Computed values

| Compound | Space group | Theory | Remark | Seebeck coefficient S of the undoped material at 900 K [μV K⁻¹] |
|---|---|---|---|---|
| hexagonal CoAuS2 | P63/mmc | r²SCAN + SOC | The undoped crystal's own electrons and holes change the coefficient by 10 μV/K or more up to 10¹⁹ per cm³ at 600 K and up to 10²⁰ at 900 K, and the second set's often at heavier doping and lower temperature too. Those values, of which some even have their sign reversed, hang on the gap, and on giving electrons and holes the same relaxation time. r2SCAN usually makes a gap too narrow. HSE06 gives these bands a gap of 1.17 eV | -173 |